{"compound": "Mg5Cd2O7", "space_group": "C2/m, #12", "system": "neutral oxygen vacancy (site 3 of 4), 42-atom supercell, elemental reference states", "method": "r2SCAN", "defect formation enthalpy ΔHf [eV]": 5.77}
{"compound": "HfZrN2", "space_group": "P-1, #2", "system": "neutral nitrogen vacancy (next to 4 Hf and 2 Zr), 32-atom supercell, elemental reference states", "method": "r2SCAN", "remark": "doubtful: it includes the strain energy of another functional's geometry", "defect formation enthalpy ΔHf [eV]": 3.48}
{"compound": "TiMoCoAl5", "space_group": "P4/mmm, #123", "system": "neutral titanium vacancy, 32-atom supercell, elemental reference states", "method": "LDA", "remark": "doubtful: it includes the strain energy of another functional's geometry", "defect formation enthalpy ΔHf [eV]": 2.48}
{"compound": "beta-Ga2Se3", "system": "neutral gallium vacancy (site 1 of 2), 30-atom host supercell, Se-rich regime", "method": "LDA", "remark": "doubtful: it includes the strain energy of another functional's geometry", "defect formation enthalpy ΔHf [eV]": 1.65}
{"compound": "ScRh3B", "space_group": "Pm-3m", "system": "neutral Rh-on-Sc antisite, 40-atom cell, from the pure elements", "method": "PBE", "defect formation enthalpy ΔHf [eV]": 5.25}
{"compound": "Be24HfMn", "space_group": "C2/m", "system": "neutral Be vacancy (site 1 of 10), 26-atom cell, from the pure elements", "method": "AM05", "remark": "doubtful: it includes the strain energy of another functional's geometry", "defect formation enthalpy ΔHf [eV]": 2.30}
{"compound": "wurtzite InP", "space_group": "P63mc", "system": "neutral In vacancy, 36-atom cell, In-rich", "method": "PBE+D3", "remark": "doubtful: it includes the strain energy of another functional's geometry", "defect formation enthalpy ΔHf [eV]": 4.27}
{"compound": "NaLiI6O16", "space_group": "P-4", "system": "neutral O vacancy (site 2 of 4), 24-atom cell, from the pure elements", "method": "PBEsol", "remark": "doubtful: it includes the strain energy of another functional's geometry", "defect formation enthalpy ΔHf [eV]": 1.65}